Computed values

## W (Im-3m), step along [010] on the (100) surface, unreconstructed, one layer high, from the vicinal (501) surface with terraces 7.9 Å wide
RPBE on rescaled PBEsol geometries results
remark: the same calculation in r2SCAN+rVV10 missed its lab check; the unreconstructed terrace may be unstable against steps
step energy per repeat unit along the edge: -108 meV
step line energy: -33.9 meV/Å

## hexagonal Co (P63/mmc, #194), step running along [1-210] that results from misorientation towards (10-10) on the (10-11) surface, unreconstructed, terrace ending in a close pair of planes, one layer high, from the vicinal (40-43) surface with terraces 17.0 Å wide, second lowest-energy edge termination in PBEsol, whose least coordinated atom is Co with 6 neighbours
LDA on rescaled PBEsol geometries results
remark: the same calculation in r2SCAN+rVV10 missed its lab check; depends on the convention for the terraces' area, here their perpendicular projection
step energy per repeat unit along the edge: 547 meV
step line energy: 225.1 meV/Å